Calculated properties

| Compound | System | Method | Remark | Result |
|---|---|---|---|---|
| hydroxylated hexagonal La$_2$O$_3$(0001) surface with 10.0 OH/nm² | band of the Hf-Cl stretch of Cl bonded to Hf (one mode per cell) at the reacting site after the step O-H* + O-HfCl3* → (O)2HfCl2* + HCl (earlier: HfCl4 binds at O-H and loses Cl as HCl), 1.2 nm² cell | PBEsol | not checked against measurements; one of several forms of this termination; the product may have lower forms; less sure, as it couples to atoms that were held | out-of-plane IR intensity per cell 24 km/mol |
| β-Si3N4(0001) with 6.0 NH2 and 6.0 NH per nm² | band of the twist of NH2 bonded to Hf and Si (the highest in wavenumber of 3 such; one mode per cell) at the reacting site after the step N-H* + HfBr4 → N-HfBr3* + HBr, 1.5 nm² cell | PBEsol | not checked against measurements; the product may have lower forms | out-of-plane IR intensity per cell 3.7 km/mol |
| OH-terminated α-cristobalite SiO$_2$(101) with 4.9 single Si-OH groups per nm² | band of the bend of OH bonded to Zr (mixed with the torsion of OH bonded to Si; one mode per cell) at the reacting site after the step Zr-O-H* + HfCl4 → Zr-O-HfCl3* + HCl (earlier: ZrCl4 binds at O-H and loses Cl as HCl, then H2O replaces the grafted group's Cl with OH, releasing HCl (three times)), 1.6 nm² cell | rev-vdW-DF2 | not checked against measurements; the product may have lower forms | out-of-plane IR intensity per cell 1.6 km/mol |
| clean Ir(111) | band of the Ti-N stretch of N bonded to two C and Ti (one mode per cell) at the reacting site after the step Ti(NMe2)4 → Ti(NMe2)3* + NMe2*, 1.0 nm² cell | rev-vdW-DF2 | not checked against measurements; the product may have lower forms | out-of-plane IR intensity per cell 11 km/mol |
| bare monoclinic HfO$_2$ (-111) slab | band of the skeletal bend at N bonded to two C, Hf and Si (mixed with the skeletal bend at Si bonded to two C, N and O; one mode per cell) at the reacting site after the step SiMe2(NMe2)2 → SiMe2(NMe2)* + NMe2*, 1.3 nm² cell | rev-vdW-DF2 | not checked against measurements; the product may have lower forms | out-of-plane IR intensity per cell 3.1 km/mol |
| clean W(110) | band of the W-C stretch of CH bonded to two C and W (mixed with the skeletal bend at CH bonded to two C and three W; bend of CH bonded to two C and W; the higher in wavenumber of 2 such; one mode per cell) at the reacting site after the step RuCp2 → Ru(C5H5)* + C5H5*, 1.1 nm² cell | r2SCAN+rVV10 | not checked against measurements; the product may have lower forms | out-of-plane IR intensity per cell 0.0 km/mol |
| bare silicon (001) surface with a 2×1 reconstruction | band of the Ge-H stretch of GeH bonded to three Si (one mode per cell) at the reacting site after the step SnH4(g) → SnH3* + H* (at neighbouring atoms of two dimers in one row (bare Ge and bare Ge)), 2.4 nm² cell | rev-vdW-DF2 | not checked against measurements; the product may have lower forms | out-of-plane IR intensity per cell 18 km/mol |
| OH-terminated amorphous InGaZnO$_4$ (6.9 OH nm⁻²) | band of the skeletal bend at Al bonded to C and three O (the lower in wavenumber of 2 such; 2 modes per cell) at the reacting site before the step O-AlMe(OiPr)* + H2O → O-Al(OH)(OiPr)* + CH4 (earlier: AlMe2(OiPr) monomer binds at O-H and loses Me as CH4), 1.2 nm² cell | PBEsol | not checked against measurements; one small patch, and a learned potential made the glass; rough, from few k-points | total in-plane IR intensity per cell (both components added) 48 km/mol |